Simulation summary

| Formula | Space group | System | Method | Remark | Electron effective mass [m0] |
|---|---|---|---|---|---|
| Al8C2S7O | Cm, No. 8 | (010) in-plane biaxial strain of -0.75% | MS-PBEl | - | 0.35 |
| Ga4TeS3 | Pm, No. 6 | +3.38% shear deformation between [100] and [010] | r2SCAN+D3(BJ) | doubtful | 0.34 |
| lanthanum lutetium oxide (LaLuO3) | P3m1, No. 156 | - | DFT-r2SCAN | - | 1.16 |
| CaFeOS | Cmc21 | - | DFT-r2SCAN | doubtful | 3.05 |
| Ga2Se2Te | I41md, No. 109 | - | SOGGA | - | 0.33 |
| MgCdSi2As4 | I-4, No. 82 | - | M11-L | - | 0.17 |
| Ag6SO6 | R-3, No. 148 | - | EV93 | doubtful: the gap is so narrow that the bands may be inverted | 1.03 |
| BaAlInPo4 | P4222, No. 93 | - | DFT-r2SCAN | - | 0.25 |